Calculated properties

r2SCAN+SOC run on 211 MAX phase Nb₂CAl, neutral Nb vacancy (V_{Nb}), 32-atom supercell finished: DOS near EF (about ±0.4 eV) = 0.368 states/eV per atom